With binary-encounter-Bethe (BEB) theory on Hartree-Fock orbitals with an ωB97M-V threshold, we obtain for gaseous AuMe (name: methylgold) (remark: not checked against measurements; Hartree-Fock's electronic state may differ from DFT's) a peak total electron-impact ionization cross section of 9.20 Å² and an electron energy at the peak of the ionization cross section of 74 eV.
With HSE, we obtain for defect complex of an oxygen vacancy and an added chlorine atom near the a-HfO₂/a-In₂O₃ heterointerface (in the amorphous HfO₂, 1.0 Å away from interface 1) (remark: one site in one model; not checked against measurements) a binding energy (positive if bound) relative to a free Cl atom (charge +1 before and after) of 3.91 eV.
With LAK on r²SCAN geometries, we obtain for an In atom (bonded to 5 O; 3.59 Å from the defect) at an O vacancy holding one H (charge +1; as H on metal; the missing O was bonded to 1 In and 2 Zn; nearest metals In at 1.8 Å, Zn at 2.1 Å, Zn at 2.7 Å, In at 3.6 Å and In at 3.6 Å) in a-InZnO (In:Zn = 5:1) (remark: such values missed their lab check, which had only other elements; a learned potential made the glass) a quadrupole coupling C_Q of ¹¹⁵In of 159 MHz.
Calculations on AsH₃ adsorbed on the clean C54 TiSi₂(001) surface (coverage 0.64 per nm², reacted: split into AsH2 (on Si and Ti) and H (on Si and Ti), 1 As-H bond opened) with optB88-vdW (remark: not checked against measurements; the thin slab distorts; the surface is metastable, as it has a lower form; other products may be lower) yield a reactive adsorption energy from the gas (negative if exothermic) of -1.29 eV.
Calculations on Al-terminated CsCl-type RuAl(100) under a thin melt-quenched TiN layer (layer of 44 atoms per nm², mean of 2 samples, 142 Å² surface cell) with r²SCAN (remark: a learned potential made the layer) yield a mean Al-N bond length between added atoms and the substrate of 1.98 Å, a mean Al-Ti bond length between added atoms and the substrate of 2.94 Å, a mean Ru-N bond length between added atoms and the substrate of 2.09 Å and a mean Ru-Ti bond length between added atoms and the substrate of 3.33 Å.
With ωB97M-V/SMD//B3LYP-D4, we obtain for the second intermediate in the aqueous cleavage of the Si-N bond of Si(NH2)3-NHSiH3 (a cluster model of silicon nitride) by OH⁻ with N(CH3)4⁺ (3 further explicit waters, etchant at 1 mol/L, its parts already together, associative path; at this point: adduct) a Si-N Wiberg bond order (bond to the leaving group) of 0.70, an intrinsic atomic orbital charge on the central Si of 1.71 e, an intrinsic atomic orbital charge on the leaving N of -1.18 e and a Si-O Wiberg bond order (new bond) of 0.56.
With ωB97M-V//ωB97X-D3(BJ), we obtain for gaseous Mo(cod)(CO)2 (name: dicarbonyl(1,5-cyclooctadiene)molybdenum) (remark: not checked against measurements) a vertical ionization energy of 6.48 eV, an adiabatic ionization energy of 6.20 eV, a vertical electron affinity of 0.78 eV, an adiabatic electron affinity of 1.05 eV and an anion vertical detachment energy of 1.40 eV.
With rev-vdW-DF2//r²SCAN+rVV10, we obtain for the reaction Hf(hfac)3* + F* → Hf vacancy + HfF(hfac)3(g) at a top Hf atom (originally bonded to already come out onto the surface, 6.3 Å from its site, and has 6 F) on fluorinated (-111) surface of monoclinic HfO₂ with 18.3 F atoms per nm² (after surface restructuring, in a cell of 1.31 nm²) (remark: not checked against measurements; crowded by its periodic images; the surface has many rebuilt forms, and lower ones may exist; the surface is metastable, as it has a lower form) a desorption energy of the etch product of 2.28 eV.
Calculations on the gas-phase dissociative electron attachment e⁻ + ReO3Me → ReO3 + CH3⁻ with PBE0-D3(BJ)//ωB97X-D3(BJ) (remark: not checked against measurements) yield a thermochemical threshold energy at 0 K of 3.55 eV.
Calculations on wurtzite AlN alloyed with Er at 41.7% of the cation sites (no applied stress, one SQS realization with cell contents Al₂₈Er₂₀N₄₈, uniformly poled (one domain)) with DFT-LDA (remark: not checked against measurements) yield an elastic constant C11 of 245 GPa, an elastic constant C12 of 135 GPa, an elastic constant C13 of 131 GPa, an elastic constant C33 of 192 GPa and an elastic constant C44 of 74 GPa.
Calculations on a two-atom system of uncharged Be and Ti in free space (lowest-energy state found, zero impact parameter, as a function of c.m. collision energy) with scalar-relativistic ωB97M-V (remark: not checked against measurements) yield a distance of closest approach (at 1 eV) of 1.851 Å, a distance of closest approach (at 3 eV) of 1.548 Å, a distance of closest approach (at 10 eV) of 1.151 Å, a distance of closest approach (at 30 eV) of 0.914 Å, a distance of closest approach (at 100 eV) of 0.678 Å and a distance of closest approach (at 300 eV) of 0.4599 Å.
Calculations on Y2ReC2 in Pnma (r2SCAN structure, axes b < a < c) with r²SCAN + SOC + Boltzmann transport with a constant mean free path (remark: the same calculation in r2SCAN missed its lab check; the mean Hall coefficient's sign depends on the scattering that is assumed) yield an ordinary weak-field Hall coefficient at 295 K (negative if electron-like) (field along a) of -4.79 ×10⁻¹⁰ m³/C, an ordinary weak-field Hall coefficient at 295 K (negative if electron-like) (field along b) of 15.7 ×10⁻¹⁰ m³/C, an ordinary weak-field Hall coefficient at 295 K (negative if electron-like) (field along c) of -8.43 ×10⁻¹⁰ m³/C and an ordinary weak-field Hall coefficient at 295 K (negative if electron-like) (averaged over directions) of 0.814 ×10⁻¹⁰ m³/C.
Calculations on the iridium acetylacetonate complex Ir(acac)3 adsorbed on Ir(211) (acac: acetylacetonate) with r²SCAN+rVV10//rev-vdW-DF2 (remark: the same calculation in rev-vdW-DF2 missed its lab check) yield an adsorption energy (negative if bound) of -3.99 eV and a formation energy (against Ir(s), CH4(g), H2O(g) and H2(g)) of 15.33 eV.
With HSE, we obtain for a Si atom (bonded to 4 O at 1.59 to 1.65 Å; 1.7 Å into the amorphous SiO2 from the interface at the C face (000-1) of 4H-SiC) in a stack of 4H-SiC substrate with its polar faces covered by nitrided SiO₂ (remark: one small model of the interface) an intrinsic-atomic-orbital (IAO) charge of Si (ground state) of 1.80 e.
With HSE, we obtain for interstitial H in amorphous Ga-Zn oxide (Ga:Zn = 1:5) (remark: a learned potential made the glass; not checked against measurements; some of its traps are shallow in r2SCAN, and may ionise in a larger cell) a standard deviation over sites of the energy as a hydroxyl beside two trapped electrons less that as a hydride (charge -1) of 0.26 eV.
Calculations on Ge-doped rocksalt GaN with Ge on 6.25% of cation sites and charge-compensating cation vacancies on 2.08% (zero stress, one Ga₄₄Ge₃N₄₈ special quasirandom structure (SQS)) with r²SCAN+rVV10 yield an effective coordination number of Ga of 5.9, a mean bond length of Ga of 2.102 Å, an effective coordination number of Ge of 5.9, a mean bond length of Ge of 2.023 Å, an effective coordination number of N of 5.8 and a mean bond length of N of 2.096 Å.
Calculations on Mo/N-terminated β-Mo₂N(001) with adsorbed Mo(NH)Cl₃ with optB88-vdW//rev-vdW-DF2 (remark: the same calculation in rev-vdW-DF2 missed its lab check; the program warned about an electronic state) yield a formation energy (against Mo(s), HCl(g), NH3(g) and H2(g)) of -5.76 eV.
Calculations on the reaction O-H* + AsH3 → O-AsH2* + H2 on dried non-crystalline SiO₂ featuring exposed, strained Si sites and free OH groups at an areal density of 1.4 nm⁻² (in-plane cell area 1.45 nm²) with r²SCAN+rVV10 (remark: not checked against measurements; one patch of a glass that a learned potential made; the slab has a lower form) yield a reaction energy (from the separated reactants to the adsorbed products) of 0.20 eV, a reaction energy (from the separated reactants to the separated products) of 0.23 eV and a desorption energy of the gaseous product of 0.03 eV.
Calculations on the gas-phase dissociative ionization e⁻ + Ga(CF3) → Ga⁺ + CF3 + 2 e⁻ with r²SCAN-D4//ωB97X-D3(BJ) (remark: not checked against measurements) yield a thermochemical threshold energy at 0 K of 8.74 eV.
Calculations on the dissociation of adsorbed NHNH into adsorbed NHN and H on Ru(10-11) with r²SCAN+rVV10//rev-vdW-DF2 (remark: the same calculation in rev-vdW-DF2 missed its lab check) yield an activation barrier from the adsorbed reactant of 1.01 eV and an energy of the transition state relative to the gas-phase reactant of -2.67 eV.
With r²SCAN, we obtain for V_O near the interfaces of a HfO₂/SiO₂ bilayer on Si(001) (lower Si(001) face, interface 4 with a-SiO₂, site 2.2 Å into the SiO₂, bonded to 2 Si) (remark: one site in one model; one charge is only metastable; the same calculation in HSE06 missed its lab check) a transition level above valence band of Si (+1/0) of -0.61 eV.
With LAK on r²SCAN geometries, we obtain for an O atom (bonded to 3 Ga at 1.81 to 1.90 Å) in a-In–Ga–Zn–O with cation ratio In:Ga:Zn = 1:4:1 (undefected host, quenched structure no. 2) (remark: such values missed their lab check; a learned potential made the glass) a quadrupole coupling C_Q of ¹⁷O of 5.14 MHz.
Calculations on Si₃Ge in the P-4m2 structure with 6.25% substitution of Ge by Bi (7.5×10²⁰ cm⁻³) (ordered-alloy model without spin-orbit coupling, periodic arrangement of neutral dopant atoms, undoped bulk r2SCAN cell dimensions) with TASK on r²SCAN geometries (remark: not checked against measurements) yield an energy of the conduction valley at 0.33 of the way from Γ to Z relative to the band edge (undoped host) of 0.254 eV and a change on doping in the energy of the conduction valley at 0.33 of the way from Γ to Z relative to the band edge of 0.130 eV.
With rev-vdW-DF2//r²SCAN+rVV10, we obtain for the etch step *WBr2 + *Br → WBr3(g) (the W is an adatom, and takes Br from the terrace) on W(110) with 0.9 Br per nm² on its terrace (1.13 nm² cell) (remark: not checked against measurements) an activation barrier of 1.32 eV and a reverse barrier (from the adsorbed products) of 0.26 eV.
With rev-vdW-DF2, we obtain for SiH₃ on Ni/Si-terminated NiSi(111) with preadsorbed acac (1.9 nm⁻²) (1.54 nm² cell, acac: acetylacetonate) (remark: this method missed its lab check on clean surfaces) a formation energy (against SiH4(g) and H2(g)) of -0.75 eV.
With HSE06 on r²SCAN geometries, we obtain for an In atom (bonded to 4 O; 2.60 Å from the defect) at interstitial H (charge +1; as a hydroxyl; nearest metals In at 2.5 Å, In at 2.6 Å, In at 2.7 Å, Zn at 2.9 Å and Ga at 3.2 Å) in a-InGaZnO₄ at a low density of 4.75 g/cm³ (remark: such values missed their lab check, which had only other elements; a learned potential made the glass) a quadrupole coupling C_Q of ¹¹⁵In of 349 MHz.
With r²SCAN+rVV10, we obtain for the reaction Al(CH3CN)* + CH3CN(g) → Al(CH3CN)2* at a top Al atom (originally bonded to 3 O and 3 F) on fluorinated α-Al₂O₃ (0001) surface with an F coverage of 15.3 nm⁻² (1.37 nm² slab cell) (remark: not checked against measurements; a state may be metastable) a reaction energy of the ligand's uptake of -1.31 eV.
Calculations on SnO2 (P42/mnm) with Br on 3.12% of the O sites (1.7×10²¹ cm⁻³) (periodic array of neutral dopants, at the undoped r2SCAN lattice, site symmetry m, no spin-orbit coupling) with HSE06 on r²SCAN geometries (remark: not checked against measurements; another form is close in energy, and other methods may prefer it) yield a shift on doping of the lowest level into which the valence band edge splits of -0.426 eV, a spectral weight of the lowest level into which the valence band edge splits of 14 %, a shift on doping of the second-lowest level into which the valence band edge splits of 0.017 eV and a spectral weight of the second-lowest level into which the valence band edge splits of 75 %.
Calculations on the gas-phase reaction Mo(NtBu)2(NEt2)2 → Mo(NtBu)2(NEt2) + NEt2 with a collision-limit estimate on PBE0-D3(BJ) (remark: not checked against measurements) yield a log10 of an upper bound on the high-pressure rate constant in s⁻¹ (200 °C) of -12.4, a log10 of an upper bound on the high-pressure rate constant in s⁻¹ (300 °C) of -6.5 and a log10 of an upper bound on the high-pressure rate constant in s⁻¹ (400 °C) of -2.3.
With LAK + Boltzmann transport with a constant mean free path, we obtain for LiPtIn₂ in #225 (r2SCAN-optimized geometry) (remark: not checked against measurements) a transverse orbital magnetoresistance Δρ/ρ (averaged over three axes, with field times mean free path at 100 T nm) of 1.1 %, a transverse orbital magnetoresistance Δρ/ρ (averaged over three axes, with field times mean free path at 1000 T nm) of 24 %, a longitudinal orbital magnetoresistance Δρ/ρ (averaged over three axes, with field times mean free path at 100 T nm) of 0.68 % and a longitudinal orbital magnetoresistance Δρ/ρ (averaged over three axes, with field times mean free path at 1000 T nm) of 18 %.
Calculations on a two-atom system of uncharged Cl and Y in free space (lowest state found, classical two-body scattering using the repulsive portion of V(R), COM collision energy) with scalar-relativistic CCSD(T) (remark: not checked against measurements; less sure, as one determinant describes the pair poorly) yield a momentum-transfer cross section (at 100 eV) of 4.20 Å², a momentum-transfer cross section (at 300 eV) of 2.48 Å², a momentum-transfer cross section (at 1000 eV) of 1.19 Å² and a momentum-transfer cross section (at 3000 eV) of 0.569 Å².
Calculations on the (103) twin interface in monoclinic HfO₂ with r²SCAN (remark: not checked against measurements) yield a work of cleaving the perfect crystal on the boundary's planes of 4.38 J/m².